bare W(110), Cl atom (in ClSi; bonded to Si) of reacted Si2Cl6 (split into ClSi (on W), Cl2Si (on W) and 3 × Cl (on W)), coverage 0.88 per nm²; r2SCAN on r2SCAN+rVV10 geometries (remark: other products may be lower); ground-state partial charge on Cl from Bader analysis -0.75 e; Cl Bader charge (core-hole state, incl. hole charge) -0.07 e; ΔN_Bader of the adsorbate (core-hole state minus ground state, overestimates charge transfer) 0.94
vacant O site at the 180° domain wall lying in the (100) plane of the polar o-phase (Pca2₁) of HfO₂, with the tetragonal pattern reversed and the polar layers in register, charge 0, defect at (0.25, 0.75, 0.25) of the non-polar parent's cell, 3-fold O site, one defect per 51 Å² of wall, wall moving with oxygen crossing the cation plane; PBEsol on r2SCAN+rVV10 geometries (remark: not checked against measurements; the wall slides freely from some places); overall energy barrier for the domain wall to pass the defect, easier direction 0.428 eV; overall activation energy for the domain wall to cross the defect, harder direction 0.453 eV
TiF₄ adsorbed on Al-terminated γ-TiAl(110); detailed balance with unit sticking on RPBE//rev-vdW-DF2 (remark: the same calculation in rev-vdW-DF2 missed its lab check on binding energies); log10(k_des/s⁻¹) at 200 °C 2.5; log10(k_des/s⁻¹) at 300 °C 5.1; log10(k_des/s⁻¹) at 400 °C 6.9
fifth transition state in the aqueous cleavage of the Si-N bond of Si(NH2)3-NHSiH3 (a cluster model of silicon nitride) by H3PO4 with H3O⁺, 3 further explicit waters, etchant at 1 mol/L, its parts already together, associative path; at this point: H transfer; ωB97M-V/SMD//B3LYP-D4; WBI of the Si–N bond to the leaving group 0.60; IAO charge on the central Si atom 1.71 e; IAO atomic charge on the departing N atom -1.08 e
Bi-doped Si (Fd-3m, 2.3×10²⁰ cm⁻³, 0.463 at.% substitutional Bi), periodic array of neutral dopants, at the undoped r2SCAN lattice, site symmetry -43m; DFT-r2SCAN (remark: not checked against measurements); average first-shell distance around bismuth 2.627 angstrom; displacement Δr of Bi relative to the host lattice site 0.00 angstrom; mean radius R_1 of the replaced atom's first coordination shell in the dopant-free host 2.357 angstrom
the gas-phase dissociative electron attachment e⁻ + Cu(OAc)2 → Cu(OAc) + OAc⁻; r2SCAN-D4//ωB97X-D3(BJ) (remark: not checked against measurements); thermodynamic threshold (T = 0 K) 0.96 eV
Pt(111) bearing 0.9 terrace Cl per nm², etch step *Pt + *Cl → PtCl(g) (the Pt is an adatom, and takes Cl from the terrace), 1.07 nm² cell; transition-state theory on r2SCAN+rVV10 (remark: not checked against measurements; its electronic state is in doubt; the products lie above the transition state; the saddle may be that of another motion); log10 of the rate constant of the barrier-crossing step at 25 °C, with k in s⁻¹ 9.3; log10 of the rate constant of the barrier-crossing step at 250 °C, with k in s⁻¹ 10.9; log10 of the rate constant of the barrier-crossing step at 600 °C, with k in s⁻¹ 11.7
amorphous MoO₃ with an OH density of 4.1 nm⁻², as a model of native Mo oxide, reaction O-[C3H9Si]* + HfCl4 → O-HfCl3* + [C3H9Si]Cl at a full inhibitor layer of (dimethylamino)trimethylsilane (bound by SiMe3(NMe2) + H* → SiC3H9* + C2H7N; 2.7 per nm²), 1.46 nm² cell, gas at 10 Pa; transition-state theory on HSE06-D3(BJ)//r2SCAN+rVV10 (remark: not checked against measurements; an unconfirmed saddle; one patch of a glass that a learned potential made; with estimated vibrations); common logarithm of the forward reaction rate coefficient (per second, from the adsorbed state) at 250 °C -3.2
TiI4 adsorbed on amorphous SiO2 with 4.1 OH per nm², coverage 0.69 per nm², intact; r2SCAN+rVV10 (remark: one small patch, and a learned potential made the glass; the surface is metastable, as it has a lower form); deformation energy of the surface 0.61 eV; distortion energy of the adsorbate, E_dist,ads 1.19 eV; interaction energy (E_int) of the distorted fragments, adsorbate and surface -2.61 eV; nonlocal correlation contribution to the adsorption energy (dispersion) -0.53 eV; adsorption ΔZPE 0.01 eV; ω_max of the adsorbate (harmonic) 313 cm-1
hydroxylated α-Al2O3(0001), with 15.3 bridging OH per nm², reaction O-H* + SiMe3(NEt2) → O-SiMe3* + HNEt2 (first ligand exchange), 1.37 nm² cell; r2SCAN+rVV10 (remark: this method missed its lab check on barriers); ΔE‡ (from the adsorbed state) 2.14 eV; energy of the transition state above the separated reactants 1.34 eV; reverse activation barrier measured from the adsorbed final state 2.38 eV; overall energy barrier including desorption (largest rise from any state to a later one) 2.14 eV
single Ru atom on suspended pristine single-layer h-BN, 6% biaxial tension applied, where it lands, in a periodic sheet of 72 atoms; r2SCAN+rVV10; E_HOMO − E_vac (atom side) -4.43 eV; LUMO energy relative to the vacuum level on the atom's side -2.85 eV
F on O's site in amorphous Ga2O3, at an O site originally bonded to Ga at 1.79 Å, Ga at 1.86 Å, Ga at 1.98 Å; HSE06 (relaxed in HSE06) (remark: a learned potential made the glass; not checked against measurements; one site in one model; the ion has left its site, so it's more like an interstitial near a neutral vacancy); (-/+) charge transition level below the CBM -0.06 eV